Computed values

Si5As2 (Cmcm), (130) surface; r²SCAN; surface energy 0.99 J/m^2
WMo3As8Te8 (P3m1), (01-13) surface; r2SCAN+rVV10 (remark: may be polar); surface energy 0.58 J/m^2
Na4Pd2TeSe2S(0 1 0) (Cm, no. 8); r2SCAN+rVV10; surface energy 0.88 J/m^2
chalcopyrite Ga0.5Al0.5As(1 1 0); r²SCAN; surface energy 0.78 J/m^2
Be4SiAs(0 1 0) (Cmmm, no. 65); r²SCAN; surface energy 0.06 J/m^2
KTlRe2O8 (I-4), (112) surface; r²SCAN; surface energy 0.18 J/m^2
Sn4Si2Se3S5(1 0 -2) (P1, no. 1); r2SCAN+rVV10 (remark: perhaps lowered by a distortion); surface energy 0.29 J/m^2
KLaSn3Se5 (R3m), (0001) surface; r²SCAN (remark: may be polar); surface energy 0.29 J/m^2